First-principles data

compound & theory & remark & result \\
\hline
pseudomorphic Ni film on Rh(111) & r2SCAN+rVV10 & this method missed its lab check on wetting; the slab's magnetism may be an artefact & wetting energy per atom for monolayer 1 (relative to unstrained bulk metal, negative if wetting is favorable) 0.11 eV; incremental formation energy per atom of layer 2 vs. unstrained bulk metal 0.11 eV; incremental formation energy per atom of layer 3 vs. unstrained bulk metal 0.21 eV; areal energy cost of depositing the first monolayer from the bulk metal (negative if favorable) 0.28 J/m2; monolayer binding energy per adatom, relative to atoms in vacuum, for the first ML (> 0 if bound) 4.74 eV; energy per atom for the first ML to go subsurface, under the outermost substrate layer -0.13 eV \\
pseudomorphic Re on W(100) & r2SCAN+rVV10 & this method missed its lab check on wetting; the slab's magnetism may be an artefact & wetting energy per atom for monolayer 1 (relative to unstrained bulk metal, negative if wetting is favorable) -0.47 eV; incremental formation energy per atom of layer 2 vs. unstrained bulk metal 0.30 eV; incremental formation energy per atom of layer 3 vs. unstrained bulk metal 0.13 eV; areal energy cost of depositing the first monolayer from the bulk metal (negative if favorable) -0.75 J/m2; monolayer binding energy per adatom, relative to atoms in vacuum, for the first ML (> 0 if bound) 8.43 eV; energy per atom for the first ML to go subsurface, under the outermost substrate layer 0.37 eV \\
pseudomorphic Pt overlayer on TiN(111) with a complete O layer occupying the next N lattice sites & DFT (PBEsol) & the same calculation in r2SCAN+rVV10 missed its lab check on wetting; an idealized termination & wetting energy per atom for monolayer 1 (relative to unstrained bulk metal, negative if wetting is favorable) 2.06 eV; incremental formation energy per atom of layer 2 vs. unstrained bulk metal 0.05 eV; incremental formation energy per atom of layer 3 vs. unstrained bulk metal 0.04 eV; areal energy cost of depositing the first monolayer from the bulk metal (negative if favorable) 4.27 J/m2 \\
pseudomorphic Al overlayer on single-layer MoS$_2$ & rev-vdW-DF2 & the same calculation in r2SCAN+rVV10 missed its lab check on wetting & wetting energy per atom for monolayer 1 (relative to unstrained bulk metal, negative if wetting is favorable) 0.84 eV; incremental formation energy per atom of layer 2 vs. unstrained bulk metal 0.21 eV; incremental formation energy per atom of layer 3 vs. unstrained bulk metal 0.06 eV; areal energy cost of depositing the first monolayer from the bulk metal (negative if favorable) 1.54 J/m2; monolayer binding energy per adatom, relative to atoms in vacuum, for the first ML (> 0 if bound) 2.51 eV \\
pseudomorphic Ir on Mo(110) & rev-vdW-DF2 & the same calculation in r2SCAN+rVV10 missed its lab check on wetting & wetting energy per atom for monolayer 1 (relative to unstrained bulk metal, negative if wetting is favorable) -0.42 eV; incremental formation energy per atom of layer 2 vs. unstrained bulk metal 0.53 eV; incremental formation energy per atom of layer 3 vs. unstrained bulk metal 0.26 eV; areal energy cost of depositing the first monolayer from the bulk metal (negative if favorable) -0.96 J/m2; monolayer binding energy per adatom, relative to atoms in vacuum, for the first ML (> 0 if bound) 8.13 eV; energy per atom for the first ML to go subsurface, under the outermost substrate layer 0.41 eV \\
pseudomorphic Ir film on Pt(111) & rev-vdW-DF2 & the same calculation in r2SCAN+rVV10 missed its lab check on wetting & wetting energy per atom for monolayer 1 (relative to unstrained bulk metal, negative if wetting is favorable) 0.56 eV; incremental formation energy per atom of layer 2 vs. unstrained bulk metal -0.08 eV; incremental formation energy per atom of layer 3 vs. unstrained bulk metal 0.00 eV; areal energy cost of depositing the first monolayer from the bulk metal (negative if favorable) 1.33 J/m2; monolayer binding energy per adatom, relative to atoms in vacuum, for the first ML (> 0 if bound) 7.15 eV; energy per atom for the first ML to go subsurface, under the outermost substrate layer -0.40 eV \\
pseudomorphic Al film on Rh(100) & RPBE & the same calculation in r2SCAN+rVV10 missed its lab check on wetting & wetting energy per atom for monolayer 1 (relative to unstrained bulk metal, negative if wetting is favorable) -1.23 eV; incremental formation energy per atom of layer 2 vs. unstrained bulk metal -0.16 eV; incremental formation energy per atom of layer 3 vs. unstrained bulk metal 0.00 eV; areal energy cost of depositing the first monolayer from the bulk metal (negative if favorable) -2.65 J/m2; monolayer binding energy per adatom, relative to atoms in vacuum, for the first ML (> 0 if bound) 4.39 eV; energy per atom for the first ML to go subsurface, under the outermost substrate layer -0.57 eV \\
pseudomorphic Hf film on Ti(0001) & DFT (PBEsol) & the same calculation in r2SCAN+rVV10 missed its lab check on wetting; the slab's magnetism may be an artefact & wetting energy per atom for monolayer 1 (relative to unstrained bulk metal, negative if wetting is favorable) 0.14 eV; incremental formation energy per atom of layer 2 vs. unstrained bulk metal 0.26 eV; incremental formation energy per atom of layer 3 vs. unstrained bulk metal 0.19 eV; areal energy cost of depositing the first monolayer from the bulk metal (negative if favorable) 0.30 J/m2; monolayer binding energy per adatom, relative to atoms in vacuum, for the first ML (> 0 if bound) 6.92 eV; energy per atom for the first ML to go subsurface, under the outermost substrate layer 0.16 eV \\
pseudomorphic Ti on Al(111) & RPBE & the same calculation in r2SCAN+rVV10 missed its lab check on wetting & wetting energy per atom for monolayer 1 (relative to unstrained bulk metal, negative if wetting is favorable) 0.34 eV; incremental formation energy per atom of layer 2 vs. unstrained bulk metal -0.05 eV; incremental formation energy per atom of layer 3 vs. unstrained bulk metal 0.06 eV; areal energy cost of depositing the first monolayer from the bulk metal (negative if favorable) 0.75 J/m2; monolayer binding energy per adatom, relative to atoms in vacuum, for the first ML (> 0 if bound) 4.48 eV; energy per atom for the first ML to go subsurface, under the outermost substrate layer -0.79 eV \\
pseudomorphic Os film on Ag(100) & rev-vdW-DF2 & the same calculation in r2SCAN+rVV10 missed its lab check on wetting & wetting energy per atom for monolayer 1 (relative to unstrained bulk metal, negative if wetting is favorable) 3.05 eV; incremental formation energy per atom of layer 2 vs. unstrained bulk metal -0.76 eV; incremental formation energy per atom of layer 3 vs. unstrained bulk metal 1.02 eV; areal energy cost of depositing the first monolayer from the bulk metal (negative if favorable) 5.79 J/m2; monolayer binding energy per adatom, relative to atoms in vacuum, for the first ML (> 0 if bound) 5.66 eV; energy per atom for the first ML to go subsurface, under the outermost substrate layer -0.80 eV \\
pseudomorphic Cu film on W(110) & DFT (PBEsol) & the same calculation in r2SCAN+rVV10 missed its lab check on wetting & wetting energy per atom for monolayer 1 (relative to unstrained bulk metal, negative if wetting is favorable) -0.27 eV; incremental formation energy per atom of layer 2 vs. unstrained bulk metal 0.12 eV; incremental formation energy per atom of layer 3 vs. unstrained bulk metal 0.21 eV; areal energy cost of depositing the first monolayer from the bulk metal (negative if favorable) -0.61 J/m2; monolayer binding energy per adatom, relative to atoms in vacuum, for the first ML (> 0 if bound) 4.34 eV; energy per atom for the first ML to go subsurface, under the outermost substrate layer 1.34 eV \\
pseudomorphic Re on bare θ-TaN(0001), ending in Ta & RPBE & the same calculation in r2SCAN+rVV10 missed its lab check on wetting & wetting energy per atom for monolayer 1 (relative to unstrained bulk metal, negative if wetting is favorable) 0.24 eV; incremental formation energy per atom of layer 2 vs. unstrained bulk metal -0.15 eV; incremental formation energy per atom of layer 3 vs. unstrained bulk metal 0.27 eV; areal energy cost of depositing the first monolayer from the bulk metal (negative if favorable) 0.51 J/m2; monolayer binding energy per adatom, relative to atoms in vacuum, for the first ML (> 0 if bound) 6.81 eV \\